First-principles data

| Crystal | Symmetry | Functional | Result |
|---|---|---|---|
| TlPbLaSe6 | I4cm | DFT-r2SCAN | computed bandgap energy 0.41 eV |
| hexagonal intermetallic RuIr | P-6m2, hexagonal | DFT-r2SCAN | net magnetization 0.00 μ_B/atom |
| hexagonal intermetallic Co3GaSn2 | P6/mmm, hexagonal | DFT-r2SCAN | largest atom-resolved magnetic moment 1.18 μB; saturation magnetisation μ_0M_s 0.00 T; magnitude of the spin polarisation of the Fermi-level density of states 0.0 %; energy gain of the FM state over the most stable alternative spin configuration -28 meV per magnetic atom |
| hexagonal intermetallic Hf3Mo2Ir3 | P63/mcm, hexagonal | DFT-PBE | ρ_calc 15.29 g/cc; energy relative to competing phases 126 meV atom⁻¹; crystal binding energy relative to isolated atoms 7.32 eV per atom; N(EF) 0.62 per eV per atom |